Simulation summary

With DFT (r2SCAN), we obtain for Mg4ZnSe5 (R-3m) an atomic volume of 20 A^3/atom.
With SevenNet-0 (machine-learned potential), we obtain for CsLi2Cl3 (No. 115) a Voigt–Reuss–Hill shear modulus of 9.70 GPa, a Hill-averaged Young's modulus of 25.26 GPa, a single-crystal elastic constant C11 of 37.49 GPa, a single-crystal elastic constant C12 of 9.86 GPa, a single-crystal elastic constant C13 of 17.43 GPa and a single-crystal elastic constant C33 of 27.41 GPa.